KTeCl5 (space group Cc) by r²SCAN → magnetization M 0.00 μB per atom
CFKO3Zn (space group No. 188) by r2SCAN+rVV10 → magnetization M 0.00 μB per atom
O5Pb3Ti (space group No. 25) by r2SCAN+rVV10 → magnetization M 0.00 μB per atom
Al3CaPd (space group No. 107) by r²SCAN → magnetization M 0.00 μB per atom
DyIr2Zr3 (space group No. 227) by r²SCAN (remark: 4f moments left out) → magnetization M 0.00 μB per atom
wurtzite-derived orthorhombic zinc tin nitride (space group No. 33) by r2SCAN+rVV10 → magnetization M 0.00 μB per atom
monoclinic barium orthotitanate by r2SCAN+rVV10 → magnetization M 0.00 μB per atom
CoMnSi2 (space group No. 4) by r²SCAN → magnetization M 0.51 μB per atom
Co7Fe (space group No. 229) by revTPSS → magnetization M 1.89 μB per atom
ordered CaTe0.5Se0.5 (space group No. 160) by r2SCAN+rVV10 → magnetization M 0.00 μB per atom
O2PdRb2 (space group No. 71) by r²SCAN → magnetization M 0.00 μB per atom
Hf2MoGe2 (space group P4/mbm) by r²SCAN → magnetization M 0.00 μB per atom
Cu2CdSnTeSe3 (space group Cm) by r²SCAN → magnetization M 0.00 μB per atom
Cd3S2Se (space group No. 36) by r2SCAN+rVV10 → magnetization M 0.00 μB per atom
Pm6Se4Zn (space group No. 63) by r2SCAN+rVV10 (remark: 4f moments left out; the magnetic order is undecided) → magnetization M 0.07 μB per atom
Hf2O12P2S (space group No. 7) by r2SCAN+rVV10 → magnetization M 0.00 μB per atom